formula & system & functional & remark & O-H stretching frequency in the harmonic approximation [1/cm] & d(O–H) [Å] & net charge on H by Bader partitioning [e] \\
\hline
interstitial H in non-crystalline InGaZnO$_4$ & hydroxyl on Ga and In (O–metal distances 1.89 and 2.08 Å in that order), charge +1, closest O to H outside the hydroxyl at 1.52 Å & r2SCAN meta-GGA & a learned potential made the glass; this method's wavenumbers just missed their lab check & 2750 & 1.013 & 0.64 \\